Task: estimate the r²SCAN+rVV10 result for Ba3InS4Cl (space group I4/mcm).
Answer: band-gap shift per unit pressure -16.8 meV/GPa, computed ∂E_g/∂(ln V) 0.73 eV, computed rate of change of the minimum vertical gap with the natural logarithm of volume -0.86 eV and bulk modulus of elasticity 43.4 GPa

Q: What does r2SCAN meta-GGA give for Au2CuGa (space group Fm-3m) (remark: metallic, and in good metals electrons carry most of the heat)?
A: The ratio of bulk modulus to shear modulus is 8.86, the longitudinal sound velocity is 3.40 km/s, the transverse sound velocity is 1.06 km/s, the average acoustic velocity is 1.21 km/s, the Debye temperature is 145 K and the minimum lattice thermal conductivity κ_min is 0.50 W/m·K.

Task: estimate the r²SCAN+U result for Tl2SrMnF6 (space group Pmmn).
Answer: occupation n_6s per Tl atom 1.9, VBM-referenced center of mass of the occupied Tl 6s partial DOS -3.91 eV, occupation n_6p per Tl atom 0.5, VBM-referenced center of mass of the occupied Tl 6p partial DOS -4.19 eV, occupation n_3d per Mn atom 5.1 and VBM-referenced center of mass of the occupied Mn 3d partial DOS -1.68 eV

Task: estimate the HSE06 hybrid DFT result for triclinic C18H6F18N2 (space group P-1).
Answer: computed bandgap 3.99 eV

Task: estimate the r²SCAN+rVV10 result for orthorhombic ordered SnSe1.5S0.5 (space group Pmn2_1).
Answer: m_e* 0.35 m₀

Task: estimate the HSE06 hybrid DFT result for Ba2(HF2)(PF6)F2 (space group P-1).
Answer: computed lowest direct bandgap 8.38 eV and computed fundamental gap including spin–orbit effects 8.37 eV

Task: estimate the r2SCAN meta-GGA result for monoclinic PtAgO2 (space group C2/m).
Answer: conduction-band effective mass along the [10−1] axis 0.40 m₀, electron effective mass along b 0.63 m₀ and effective mass m_n* for electrons 27° away from [101] 0.90 m₀

Q: What does r2SCAN meta-GGA give for ScPtGaGe (space group Amm2)?
A: The occupation n_4p per Ga atom is 2.4, the barycentre of the filled part of the Ga 4p band referenced to the Fermi energy is -4.27 eV, the occupation n_4s per Ge atom is 1.4, the barycentre of the filled part of the Ge 4s band referenced to the Fermi energy is -9.69 eV, the occupation n_4p per Ge atom is 2.9 and the barycentre of the filled part of the Ge 4p band referenced to the Fermi energy is -4.38 eV.